formula & functional & remark & energy of a surface-bond-breaking form relative to the ground-state intact form [eV] \\
\hline
a 6-atom W cluster on bare C54-TiSi2(001) & r2SCAN+rVV10 & the thin slab distorts; the surface is metastable, as it has a lower form; this method missed its lab check; reactions weren't searched for, so a lower one may exist & -3.33 \\
a 3-atom Re cluster on bare β-Mo2N(001) & DFT (PBEsol) & the same calculation in r2SCAN+rVV10 missed its lab check; reactions weren't searched for, so a lower one may exist & -1.72 \\